An O atom (bonded to 2 In and 1 Ga; 3.16 Å from the defect) at an O vacancy holding two H (charge +2; as one H on metal and a hydroxyl; the missing O was bonded to 1 In, 1 Ga and 1 Zn; nearest metals Zn at 1.9 Å, Ga at 2.0 Å, In at 2.5 Å, Ga at 2.7 Å and Ga at 3.1 Å) in amorphous InGaZnO4 was studied in LAK on r2SCAN geometries (remark: such values missed their lab check; a learned potential made the glass), where its NQCC C_Q for ¹⁷O equals 5.14 MHz.